Calculated properties

Calculations on cubic CoRh2In [Fm-3m, no. 225] with HSE06 yield a net magnetic moment of 0.72 μB/atom. With r2SCAN, we obtain for orthorhombic BaCu3O4 [Cmmm, no. 65] a net magnetic moment of 0.12 μB/atom.